WMoN2 (P63/mmc) was studied in PBEsol, where its bulk modulus equals 399 GPa.